Calculated properties

Q: What does GGA-PBEsol give for rock salt-type AlN:Sc (33.3% of cations) (zero external stress, random alloy modelled by one Al32Sc16N48 SQS) (remark: the same calculation in HSE06 missed its lab check)?
A: The computed bandgap (counting any defect levels) is 1.2 eV.

Q: What does HSE06 (relaxed in HSE06) give for F occupying the oxygen site in amorphous 2:3:1 In-Ga-Zn oxide (at an O site originally bonded to Ga at 1.86 Å, In at 2.05 Å, Ga at 2.23 Å) (remark: a learned potential made the glass; not checked against measurements; one site in one model; may include the glass's own relaxation)?
A: The charge-state transition level (+1/-1) under the CBM is -0.07 eV.